| Compound | System | Theory | Remark | Surface density of contacts between the film's N and the electrode's W [per nm²] | Smallest interatomic separation between film-side N and electrode-side W [Å] | Mean contact distance between the film's nitrogen and the electrode's tungsten atoms [Å] | Surface density of contacts between the film's Ga and the electrode's W [per nm²] | Smallest interatomic separation between film-side Ga and electrode-side W [Å] | Mean contact distance between the film's gallium and the electrode's tungsten atoms [Å] |
|---|---|---|---|---|---|---|---|---|---|
| a shorted capacitor of wurtzite GaN (0001) between N-ended WN(0001) electrodes | 8 cation planes thick, NiAs-type WN strained to fit the film, abrupt single-domain model, at the interface that the polarization points away from | r2SCAN+rVV10 | not checked against measurements; an electrode reconstructed | 7.6 | 2.07 | 2.07 | 11.4 | 2.62 | 3.07 |